Calculated properties

## MgZr2Rh4Zn (space group R-3m)
DFT (r2SCAN) results
energy of formation: -0.84 eV/atom

## Cr2Rh3Ir4 (space group C2/m)
DFT (r2SCAN) results
energy of formation: -0.14 eV/atom

## Ti3V3Au2 (space group Pmm2)
DFT (r2SCAN) results
energy of formation: -0.27 eV/atom

## Hf4AuGeN2 (space group P-6m2)
DFT (r2SCAN) results
energy of formation: -1.19 eV/atom

## ScMo3Fe8 (space group P3m1)
DFT (r2SCAN) results
energy of formation: 0.10 eV/atom

## ZnC2O4·4H2O (space group P3121)
r2SCAN+rVV10 results
energy of formation: -1.17 eV/atom

## CaCu2Sb2 (space group P4/nmm)
DFT (r2SCAN) results
energy of formation: -0.43 eV/atom

## VWPt14 (space group P4/mmm)
DFT (r2SCAN) results
energy of formation: -0.24 eV/atom

## RbAlSe2 (space group Fddd)
r2SCAN+rVV10 results
energy of formation: -1.33 eV/atom

## BaMgAu2Ga (space group I-4m2)
DFT (r2SCAN) results
energy of formation: -0.64 eV/atom

## Fr2NaAlAs2 (space group Ibam)
r2SCAN+rVV10 results
energy of formation: -0.71 eV/atom

## TlCuPu2O8 (space group Cmmm)
DFT (r2SCAN) results
energy of formation: -1.99 eV/atom